Calculated properties

[HSE03] Sn3Hf2Se10 (space group C2/m), freestanding sheet, number of layers: 2: ionization potential = 6.27 eV
[GGA-PBEsol] ordered AlAs0.4P0.4Sb0.2 (space group Imm2): volume = 23.0 Å³/atom
[LDA] RhLiS2 (space group P-3m1), (10-10) surface plane, 6.2 Å thick (remark: doubtful: it includes the strain energy of another functional's geometry): surface energy = 1.06 J/m2
[r²SCAN] Al5Ag (space group P4/mmm), Sn_{Al} defect (site 1 of 3), 1/20 substitution: lattice constant a = 2.901 Å, lattice constant c = 11.82 Å, mean distance from the doped site to its 12 nearest neighbours = 2.923 Å, change in volume per atom = 2.517 %
[GGA-PBEsol] scheelite-type calcium molybdate, Pb_{Mo} defect, 1/8 substitution: net spin moment of the cell = 2 μB, largest spin moment on one atom = 0.514 μB
[HSE06] Na2CdGeO4 (space group I-4), neutral Ge-on-Na antisite (site 1 of 2), 40-atom cell, from the pure elements (remark: doubtful: it includes the strain energy of another functional's geometry): formation energy = 4.26 eV
[GGA-PBEsol] La3Au8Al3 (space group P-1), neutral Au vacancy (site 4 of 4), 28-atom cell, from the pure elements: formation energy = 1.57 eV
[GGA-PBEsol] Ag2YLaO2 (space group Imma): volume = 19.2 Å³/atom